Computed values

Task: estimate the RPBE result for grain boundary diffusion of Al along the Σ7 (321)[-111] symmetric tilt boundary in fcc Cu (remark: the same calculation in r2SCAN missed its lab check).
Answer: segregation energy from its most stable site in bulk Cu (negative if bound) -0.07 eV